DFT results

compound & symmetry & system & method & remark & result \\
\hline
GaIn$_{7}$As$_{5}$Sb$_{3}$ & Pm & S atom occupying an As lattice site (site 4 of 5), 1 out of 10 & DFT-HSE06 & - & calculated gap between the highest occupied and lowest unoccupied levels 0.000 eV \\
Ta2O5 & Cmmm & Na substituting for Ta, 1 in 8 & DFT-HSE06 & doubtful & calculated gap between the highest occupied and lowest unoccupied levels 1.027 eV; total spin magnetic moment of the cell 2 μ_B \\
HMnNiO$_{3}$ & Cmc2$_{1}$ & neutral Ni vacancy, 24-atom host supercell & DFT-PBEsol & doubtful: the moment doesn't fit the electron count, so bands are partly filled on this k-mesh & calculated gap between the highest occupied and lowest unoccupied levels 0.000 eV \\
Ga8AsSb7 & Amm2 & neutral As-on-Sb antisite (site 3 of 4), 32-atom cell & DFT (LDA) & - & calculated gap between the highest occupied and lowest unoccupied levels 0.041 eV \\
ordered Cd$_{0.5}$Hg$_{0.5}$S & I$\bar{4}$2d & Ga atom occupying a Cd lattice site, 1 out of 8 & DFT (LDA) & - & calculated gap between the highest occupied and lowest unoccupied levels 0.000 eV \\
hafnium tin platinum selenide (HfSn$_{2}$PtSe$_{8}$) & P3m1 & Ga atom occupying a Sn lattice site (site 1 of 2), 1 out of 6 & r2SCAN+rVV10 & - & calculated gap between the highest occupied and lowest unoccupied levels 0.000 eV \\
ZnIn2VO6 & P1 & - & DFT-r2SCAN & - & calculated gap between the highest occupied and lowest unoccupied levels 0.755 eV \\
Al$_{3}$Ga$_{5}$N$_{7}$P & P3m1 & - & DFT-r2SCAN & - & calculated gap between the highest occupied and lowest unoccupied levels 0.000 eV \\
LiNbO2 & P63/mmc & Ir substituting for Li, 25% Ir & DFT (LDA) & doubtful: the moment doesn't fit the electron count, so bands are partly filled on this k-mesh & calculated gap between the highest occupied and lowest unoccupied levels 0.000 eV \\
RbFeSe2 & C2/c & As substituting for Se, 1 in 16 & SCAN+rVV10 & - & calculated gap between the highest occupied and lowest unoccupied levels 0.275 eV \\
Hg3Zn5S4Te4 & Pm & - & rev-vdW-DF2 & - & calculated gap between the highest occupied and lowest unoccupied levels 0.000 eV \\
Hg$_{3}$Cd$_{3}$S$_{2}$Te$_{4}$ & Pm & Se atom occupying a Te lattice site (site 2 of 4), 1 out of 8 & r2SCAN+D3(BJ)-ATM+SOC & - & calculated gap between the highest occupied and lowest unoccupied levels 0.000 eV \\
MgCd2Se3 & P1 & Bi substituting for Se (site 1 of 6), 1 in 12 & DD-RSH-CAM & - & calculated gap between the highest occupied and lowest unoccupied levels 0.000 eV; maximum atom-resolved spin moment 0.363 μ_B \\
Zn$_{8}$K$_{4}$SrRb$_{11}$Ge$_{8}$ & Cm & - & DFT-r2SCAN & - & calculated gap between the highest occupied and lowest unoccupied levels 0.000 eV \\
chalcopyrite AlCuSe$_{2}$ & - & Te atom occupying an Al lattice site, 1 out of 8 & r2SCAN+D3(BJ)-ATM & - & calculated gap between the highest occupied and lowest unoccupied levels 0.000 eV \\
alpha-PbO$_{2}$ & Pbcn & Si atom occupying a Pb lattice site, 1 out of 8 & LAK & - & calculated gap between the highest occupied and lowest unoccupied levels 0.000 eV \\
iron indium sulfide (FeIn$_{2}$S$_{4}$) & I$\bar{4}$2m & neutral Fe vacancy, 35-atom host supercell & r2SCAN+rVV10 & - & calculated gap between the highest occupied and lowest unoccupied levels 0.000 eV \\
ordered Ge$_{0.5625}$Si$_{0.4375}$ & P3m1 & Sb atom occupying a Ge lattice site (site 6 of 9), 1 out of 27 & DFT-PBEsol & - & calculated gap between the highest occupied and lowest unoccupied levels 0.000 eV \\
LaAgO & P4/nmm & - & DFT-HSE06 & - & calculated gap between the highest occupied and lowest unoccupied levels 0.000 eV \\
strontium molybdenum oxide (SrMoO$_{4}$) & C2/c & Au atom occupying a Mo lattice site, 1 out of 4 & LAK & - & calculated gap between the highest occupied and lowest unoccupied levels 0.279 eV \\
BaB2PbO6 & R-3 & H substituting for O, 1 in 24 & HISS & - & calculated gap between the highest occupied and lowest unoccupied levels 1.550 eV; total spin magnetic moment of the cell 1 μ_B; maximum atom-resolved spin moment 0.214 μ_B \\
AlGa$_{7}$AsSb$_{7}$ & R3m & neutral Al on the Ga site (site 2 of 7), 48-atom host supercell & DFT-r2SCAN & - & calculated gap between the highest occupied and lowest unoccupied levels 0.000 eV \\
LiCO$_{2}$ & P2$_{1}$/c & neutral O vacancy (site 2 of 2), 32-atom host supercell & DFT-HSE06 & - & calculated gap between the highest occupied and lowest unoccupied levels 2.977 eV \\
strontium gallium fluoride (SrGaF$_{5}$) & C2/c & S atom occupying a F lattice site (site 3 of 3), 1 out of 20 & DD-RSH-CAM & - & calculated gap between the highest occupied and lowest unoccupied levels 5.983 eV; total spin magnetic moment of the cell 1 μ_B; maximum atom-resolved spin moment 0.649 μ_B \\
Mg3V2O8 & Cmce & Br substituting for O (site 1 of 3), 1 in 16 & PBE0 & - & calculated gap between the highest occupied and lowest unoccupied levels 3.683 eV; total spin magnetic moment of the cell 1 μ_B; maximum atom-resolved spin moment 0.766 μ_B \\
potassium sodium indium bromide (K$_{2}$NaInBr$_{4}$) & P2/m & Ni atom occupying an In lattice site, 1 out of 4 & DFT-PBEsol & - & calculated gap between the highest occupied and lowest unoccupied levels 0.236 eV \\
AlGa$_{3}$P$_{2}$Sb$_{2}$ & Pmm2 & Hg atom occupying a Ga lattice site (site 2 of 3), 4.17% Hg doping & DFT-PBEsol & - & calculated gap between the highest occupied and lowest unoccupied levels 0.000 eV \\
GaIn$_{3}$Se$_{2}$S$_{2}$ & Pm & P atom occupying a S lattice site (site 1 of 4), 1 out of 8 & DFT (LDA) & - & calculated gap between the highest occupied and lowest unoccupied levels 0.000 eV \\
zinc titanium oxide (Zn$_{2}$Ti$_{3}$O$_{8}$) & C2/m & Sb atom occupying a Zn lattice site, 1 out of 4 & GW (G₀W₀@r2SCAN) & - & calculated gap between the highest occupied and lowest unoccupied levels 1.273 eV \\
W4Se5Te3 & P3m1 & - & DFT (LDA) & - & calculated gap between the highest occupied and lowest unoccupied levels 0.059 eV \\
Al$_{5}$GaAs$_{4}$Sb$_{2}$ & P2 & neutral native Ga interstitial, 24-atom host supercell & DFT-PBEsol & - & calculated gap between the highest occupied and lowest unoccupied levels 0.000 eV \\
AuNaS$_{2}$O$_{8}$ & P2$_{1}$/c & neutral native S interstitial, 48-atom host supercell & PBEsol0 & - & calculated gap between the highest occupied and lowest unoccupied levels 2.654 eV \\